{"formula": "triclinic Cd6Se5Te", "sg": "P1, No. 1", "case": "neutral Vac(Se) defect (site 5 of 5), 24 atoms per supercell", "xc": "DFT-PBEsol", "calculated largest Eg near the Fermi energy [eV]": 0.762, "calculated energy of the lowest unoccupied state relative to the highest occupied state [eV]": 0.762}
{"formula": "SnGe2SeTe2", "sg": "P3m1", "case": "(11-20) surface, 6.3 Å film", "xc": "HSE06@PBE", "ionization energy [eV]": 4.73}
{"formula": "monoclinic GeN2OSi", "sg": "Cm, No. 8", "case": "(010) facet, film thickness 4.5 Å", "xc": "HSE03", "ionization energy [eV]": 6.92}
{"formula": "HfTiB2", "sg": "Pmn21", "case": "(100) surface, 9.4 Å film", "xc": "r2SCAN+SOC", "remark": "doubtful: it includes the strain energy of another functional's geometry", "E_surf [J/m²]": 3.04}
{"formula": "Pb4C3Ge", "sg": "P-4m2", "xc": "r2SCAN+SOC", "remark": "doubtful", "N(E) within ~0.4 eV of EF [states/eV per atom]": 0.193}
{"formula": "hexagonal NW", "sg": "P6_3mc, No. 186", "case": "(10-10) facet, film thickness 7.6 Å", "xc": "DFT-PBE", "E_surf [J/m²]": 1.30}
{"formula": "cubic InNTi3", "sg": "Pm-3m, No. 221", "xc": "DFT-PBE", "atomic volume [Å³/atom]": 14.8}
{"formula": "rhombohedral Bi", "case": "(0001) facet, film thickness 7.8 Å", "xc": "DFT-PBEsol", "average distance from each atom to its closest neighbor [Å]": 3.066, "slab thickness d between the centres of the outermost atoms [Å]": 5.565, "shortest nearest-neighbor distance [Å]": 3.066}